Co3Ni(100) surface [I4/mmm, No. 139], 7.0 Å slab; EAM (force field); surface energy γ: 2.04 J/m2
AgCuF6(11-20) surface [R-3, No. 148], 7.9 Å slab; PBEsol; surface energy γ: 0.45 J/m2
ScNiP(100) surface [Pnma, No. 62], 12.5 Å slab; r²SCAN; surface energy γ: 2.23 J/m2
Co2Sb3(10-11) surface [R-3c, No. 167], 5.2 Å slab; HSE06 (remark: doubtful: it includes the strain energy of another functional's geometry); surface energy γ: 1.16 J/m2
Ba4Zn2In [R-3m], (10-11) surface, 9.8 Å film; PET-OMAD-S (machine-learned potential); surface energy γ: 0.17 J/m2
WRhPt(110) surface [I4mm, No. 107], 9.7 Å slab; vdW-DF2 (remark: doubtful: it includes the strain energy of another functional's geometry); surface energy γ: 1.92 J/m2
Ga2Ti2O7(010) surface [P21/c, No. 14], 4.9 Å slab; HSE06; surface energy γ: 0.66 J/m2
ordered Ga0.4Al0.6As(010) surface [Cm, No. 8], 4.0 Å slab; r²SCAN+D3(BJ); surface energy γ: 0.77 J/m2
PdAsO4(110) surface [I41md, No. 109], 6.9 Å slab; r²SCAN+D3(BJ)-ATM; surface energy γ: 0.56 J/m2
Y3C(010) surface [Immm, No. 71], 5.0 Å slab; PET-OMat-S (machine-learned potential); surface energy γ: 0.68 J/m2
BaRuIrGe2 [I-4m2], (100) surface, 12.8 Å film; r²SCAN; surface energy γ: 1.45 J/m2
Ca2V2O7(110) surface [C2/m, No. 12], 16.7 Å slab; MS1 (remark: doubtful: it includes the strain energy of another functional's geometry); surface energy γ: 0.54 J/m2
Ca2Pt2GaSn3 [Cm], (010) surface, 10.9 Å film; optPBE-vdW (remark: doubtful: it includes the strain energy of another functional's geometry); surface energy γ: 0.85 J/m2
Mn2ZrWO8(010) surface [Cmmm, No. 65], 10.5 Å slab; r²SCAN (remark: not the ground state); surface energy γ: 0.35 J/m2
EuIr2Si2 [I4/mmm], (100) surface, 6.1 Å film; HSE06 (remark: doubtful: it includes the strain energy of another functional's geometry); surface energy γ: 1.91 J/m2
ordered Sr0.375Ca0.625(11-20) surface [R-3m, No. 166], 6.0 Å slab; HSE06 (remark: doubtful: it includes the strain energy of another functional's geometry); surface energy γ: 0.47 J/m2
Zr3Au3Cu2 [P-62m], (10-10) surface, 11.9 Å film; SOGGA (remark: doubtful: it includes the strain energy of another functional's geometry); surface energy γ: 1.91 J/m2
WCo5(10-10) surface [P-62m, No. 189], 7.5 Å slab; r²SCAN (remark: doubtful); surface energy γ: 2.69 J/m2
Y3Zn2Ga(110) surface [P4/mmm, No. 123], 5.0 Å slab; PET-OMAD-S (machine-learned potential); surface energy γ: 1.07 J/m2
Ba3Sr4(101) surface [I4/mmm, No. 139], 4.7 Å slab; HSE06 (remark: doubtful: it includes the strain energy of another functional's geometry); surface energy γ: 0.34 J/m2
Sn2SiGe2 [C2/m], (100) surface, 9.4 Å film; PBEsol; surface energy γ: 0.63 J/m2
Ti4WRu3(110) surface [P4/mmm, No. 123], 6.5 Å slab; HSE06 (remark: doubtful: it includes the strain energy of another functional's geometry); surface energy γ: 3.06 J/m2
RhAuCuZn(110) surface [F-43m, No. 216], 6.4 Å slab; PBEsol; surface energy γ: 1.64 J/m2
Sr4O3F2 [C2/m], (010) surface, 5.4 Å film; PBEsol; surface energy γ: 1.05 J/m2
Sc3GeS2(11-20) surface [P-3m1, No. 164], 5.6 Å slab; MACE-MPA-0 (machine-learned potential); surface energy γ: 1.11 J/m2
TiRhCu(110) surface [I4mm, No. 107], 11.1 Å slab; PET-OMat-S (machine-learned potential); surface energy γ: 1.69 J/m2
Sc2NiIn(110) surface [P4/mmm, No. 123], 9.0 Å slab; MACE-MPA-0 (machine-learned potential); surface energy γ: 0.99 J/m2
TiTa2Mo6(10-10) surface [P-31m, No. 162], 13.3 Å slab; r²SCAN; surface energy γ: 2.89 J/m2
wolframite-type MgWO4 [P2/c], (001) surface, 4.9 Å film; LAK (remark: doubtful: it includes the strain energy of another functional's geometry); surface energy γ: 1.00 J/m2
Pd4Ag(10-11) surface [R-3m, No. 166], 9.5 Å slab; PBEsol; surface energy γ: 1.82 J/m2
Ta2VO6 [C2/m], (010) surface, 3.7 Å film; HSE06; surface energy γ: 0.89 J/m2
BaCoRhGe2(100) surface [I-4m2, No. 119], 4.1 Å slab; PET-OMat-S (machine-learned potential); surface energy γ: 1.01 J/m2